Computed values

HSE06 gives Zr₂Ti₃RuN₆ in C2/m, No. 12 a density of states within about 0.4 eV of the Fermi level of 0.342 states/eV per atom.